{"compound": "TiTeSe₄O₁₂", "space_group": "P1̄", "method": "MACE-MPA-0 (machine-learned potential)", "G_VRH [GPa]": 18.65, "polycrystalline Young's modulus (Hill) [GPa]": 47.58, "frequency of the highest optical mode at Γ in the computed cell [1/cm]": 818.9, "ν (Hill average)": 0.275, "polycrystalline longitudinal sound velocity [km/s]": 3.926, "speed of sound (shear waves, polycrystal) [km/s]": 2.186}
{"compound": "ordered Zr₀.₅Ti₀.₅Se₀.₂₅S₁.₇₅", "space_group": "Cm", "method": "r²SCAN+D3(BJ)", "E_f [eV/atom]": -1.67}
{"compound": "LaZnPS", "space_group": "R-3m", "system": "neutral Zn-on-La antisite, 32-atom cell, from the pure elements", "method": "MS1", "remark": "doubtful: it includes the strain energy of another functional's geometry", "formation enthalpy [eV]": 4.78}
{"compound": "beta′-Mg₉Si₅", "system": "Au on the Mg site (4-fold site), 1 in 18", "method": "r²SCAN", "D(E) averaged from about 0.4 eV below to about 0.4 eV above E_F [states/eV per atom]": 0.209}
{"compound": "CaY₃", "space_group": "P6̄m2", "system": "Hf on the Y site (next to 12 Y), 1 in 27", "method": "r²SCAN", "cell parameter a [Å]": 3.672, "lattice constant c [Å]": 11.97, "mean dopant–neighbour distance over the 12 closest atoms [Å]": 3.513, "relative change in mean atomic volume [%]": -1.280}
{"compound": "ordered Cd₀.₂₅Hg₀.₂₅Zn₀.₅S₀.₇₅Se₀.₂₅", "space_group": "Cm", "method": "SOGGA11", "electron effective mass m* [m_0]": 0.16}
{"compound": "(112̄0)-oriented RbMgSbBr₆ surface", "space_group": "P312", "system": "7.1 Å film", "method": "GGA-PBEsol", "VBM depth below vacuum [eV]": 6.75}
{"compound": "InAl2N3", "space_group": "R3", "system": "neutral Al vacancy (site 2 of 2), 24-atom cell", "method": "BLYP", "net spin magnetization integrated over the cell [μB]": 3.002, "highest spin magnetic moment among all atomic sites [μB]": 0.514}
{"compound": "(110)-oriented MoPt₂ surface", "space_group": "Immm", "system": "6.8 Å film", "method": "r²SCAN+SOC", "remark": "doubtful: it includes the strain energy of another functional's geometry", "surface energy γ [J m-2]": 2.13}
{"compound": "tetragonal barium tungsten oxide", "system": "Ir on the W site, 1 in 4", "method": "HSE", "remark": "doubtful", "calculated largest E_g near the Fermi energy [eV]": 1.835}
{"compound": "Ca₂ScBiO₆", "space_group": "P2₁/c", "method": "GGA-PBEsol", "volume per atom [A^3/atom]": 12.8}
{"compound": "(010)-oriented La₃Ni₄Ga₂ surface", "space_group": "C2/m", "system": "4.2 Å film", "method": "HSE", "vacuum work function [eV]": 2.77}
{"compound": "dipotassium peroxide (KO)", "space_group": "Cmce", "system": "(110) face, 9.6 Å film", "method": "PBEsol+D3(BJ)", "VBM depth below vacuum [eV]": 2.24}
{"compound": "AgGa2AsSe2", "space_group": "I-4m2", "system": "Zn substituting for Ga, 1 in 10", "method": "r²SCAN", "cell parameter a [Å]": 3.980, "lattice constant c [Å]": 18.28, "mean dopant–neighbour distance over the 4 closest atoms [Å]": 2.450, "relative change in mean atomic volume [%]": -0.369}
{"compound": "Mn2ZnC", "space_group": "R-3m", "system": "(11-20) surface, 5.6 Å film", "method": "HSE", "net magnetic moment μ [μB/atom]": 1.58}
{"compound": "L12 Pd₃Sn", "space_group": "Pm3̄m", "system": "Mn on the Pd site, 1 in 24", "method": "mBEEF", "remark": "doubtful: the moment doesn't fit the electron count, so bands are partly filled on this k-mesh", "calculated E_LUMO − E_HOMO [eV]": 0.000}